crystal; system; functional; remark; result
amorphous phase of In-Ga-Zn-O with 1:4:1 cation stoichiometry; "Zn atom (neighbours O at 1.92, 1.96 and 2.05 Å; H at 1.83 Å; nearest metal Ga at 2.61 Å; 1.83 Å from the defect) at an O vacancy holding one H (charge -1; as H on metal; the missing O was bonded to 1 In, 1 Ga and 2 Zn; nearest metals Zn at 1.9 Å, Zn at 2.0 Å, Ga at 2.2 Å, In at 2.2 Å and Ga at 3.4 Å)"; HSE06 ΔSCF on r2SCAN geometries; "not checked against measurements; a learned potential made the glass; metals trap two of the electrons, and in HSE06 such forms are almost never as stable as charge +1; includes a lasting rearrangement of the glass; without the cell's charged background, about 0.2 eV higher per unit of positive charge"; ΔEB(Zn 2p) with respect to the pristine-film Zn average 0.23 eV
cubic zinc sulfide; vacancy-Na pair (V(S)–Na(Zn)), charge +1, atom: Zn with 3 S at 2.24 to 2.25 Å, 3.0 Å from the defect; PBEsol ΔSCF on r2SCAN geometries; such values missed their lab check, which had only other elements; Zn 2p binding energy shift with respect to the pristine bulk 1.05 eV
amorphous InZnO_x (In/Zn = 1/5); "Zn atom (neighbours O at 1.90, 1.97, 2.01 and 2.15 Å; nearest metal Zn at 2.70 Å; 2.72 Å from the defect) at an O vacancy (charge +2; the missing O was bonded to 4 Zn; nearest metals Zn at 1.7 Å, Zn at 2.4 Å, Zn at 2.7 Å, Zn at 2.9 Å and In at 3.1 Å)"; HSE06 ΔSCF on r2SCAN geometries; "not checked against measurements; a learned potential made the glass; includes a lasting rearrangement of the glass; without the cell's charged background, about 0.2 eV higher per unit of positive charge"; ΔEB(Zn 2p) with respect to the pristine-film Zn average 0.73 eV
amorphous phase of In-Ga-Zn-O with 2:1:3 cation stoichiometry; "Zn atom (neighbours O at 1.95, 1.98 and 2.02 Å; H at 1.75 Å; nearest metal Zn at 3.11 Å; 1.75 Å from the defect) at interstitial H (charge -1; as H on metal; nearest metals Zn at 1.7 Å, In at 1.9 Å, Zn at 2.9 Å, Zn at 3.4 Å and Ga at 3.5 Å)"; LAK ΔSCF on r2SCAN geometries; "not checked against measurements; a learned potential made the glass; usually not the lowest form at this charge; includes a lasting rearrangement of the glass; without the cell's charged background, about 0.2 eV higher per unit of positive charge"; ΔEB(Zn 2p) with respect to the pristine-film Zn average 0.64 eV
amorphous GaZnO_x (Ga/Zn = 1/5); random atom, defectless; HSE06 ΔSCF on r2SCAN geometries; "not checked against measurements; a learned potential made the glass"; "Zn 2p BE shift vs. the defect-free film's Zn mean (average of 14 sites) 0.06 eV; lowest of 14 site-resolved zinc 2p binding-energy shifts, with the zinc mean in the defect-free film taken as zero -0.70 eV; highest Zn 2p core-level shift among 14 sites, relative to the mean Zn 2p binding energy of the defect-free film 0.89 eV; Zn 2p binding energy shift scatter (1σ, 14 sites) 0.40 eV; site-averaged Zn 2p CLS in 3-fold oxygen coordination (3 sites, site BE minus mean Zn BE in the defect-free film) 0.67 eV; site-averaged Zn 2p CLS in 4-fold oxygen coordination (10 sites, site BE minus mean Zn BE in the defect-free film) -0.10 eV"
amorphous InZnO_x (In/Zn = 1/3); "Zn atom (neighbours O at 1.94 and 1.99 Å; H at 1.59 and 1.74 Å; nearest metal Zn at 2.83 Å; 1.59 Å from the defect) at an O vacancy holding two H (charge 0; as two H on metals; the missing O was bonded to 4 Zn; nearest metals Zn at 1.7 Å, Zn at 2.0 Å, Zn at 2.5 Å, Zn at 3.1 Å and Zn at 3.4 Å)"; r2SCAN ΔSCF; "not checked against measurements; a learned potential made the glass; includes a lasting rearrangement of the glass"; ΔEB(Zn 2p) with respect to the pristine-film Zn average 0.16 eV